Computed values

Compound, Symmetry, Case, Theory, Remark, Result
CuBi₂SbO₆, "P2₁/c, no. 14", bismuth-site tin (Sn_Bi), r²SCAN with HSE06 band edges, -, zero-phonon line for electron capture in charge state 0 1.70 eV; lattice relaxation energy for electron capture by the 0 charge state 0.90 eV; mean phonon energy of the q → q − 1 electron-capture transition with q = 0 44 meV; classical energy barrier to non-radiative electron capture by the defect in charge state 0 0.18 eV; vertical emission energy for radiative electron capture by the 0 state 0.80 eV; emission FWHM at 300 K for electron capture in charge state 0 0.56 eV
SrCa3Hf4O12, Pm, "Al on Hf's site, site 2c at 0.99 0.25 0.46", r²SCAN with HSE06 band edges, further charges may be stable, zero-phonon line for electron capture in charge state 0 4.79 eV; lattice relaxation energy for electron capture by the 0 charge state 1.29 eV; mean phonon energy of the q → q − 1 electron-capture transition with q = 0 56 meV; lower bound on the Huang–Rhys factor S for electron capture in charge state 0 23.1; classical energy barrier to non-radiative electron capture by the defect in charge state 0 2.36 eV; vertical emission energy for radiative electron capture by the 0 state 3.50 eV